Calculated properties

## NiSi(010) (clean surface, Pnma indexing, b = shortest axis), Se atom (bonded to 2 H, and to Ni of the surface) of intact adsorbed H2Se, surface coverage 0.89 nm⁻²
PBEsol ΔSCF on r2SCAN+rVV10 geometries results
remark: its lab check passed, but had no case like this; the thin slab distorts; the surface is metastable, as it has a lower form; its calibration, in a metal, may not carry over; at best metastable, as a reacted form is lower
core-level Se 3d5/2 binding energy (from the Fermi level, calibrated to one measured line): 55.70 eV

## clean α-Al₂O₃(0001) slab, Se atom (in HSe; bonded to H, and to Al of the surface) of reacted H2Se (split into HSe (on Al) and H (on O)), surface coverage 0.73 nm⁻²
HSE06 ΔSCF on r2SCAN+rVV10 geometries results
remark: its lab check passed, but had no case like this; its calibration, in a metal, may not carry over; other products may be lower
core-level Se 3d5/2 binding energy (from the vacuum level of the adsorbate-free surface, calibrated to one measured line): 59.43 eV

## (2×2)-O/Ru(0001) (0.25 ML, hcp hollow), Se atom (in HSe; bonded to H, and to 3 Ru of the surface) of reacted H2Se (split into HSe (on Ru) and H (on Ru)), surface coverage 0.99 nm⁻²
r2SCAN ΔSCF on r2SCAN+rVV10 geometries results
remark: its lab check passed, but had no case like this; its calibration, in a metal, may not carry over; other products may be lower
core-level Se 3d5/2 binding energy (from the Fermi level, calibrated to one measured line): 54.62 eV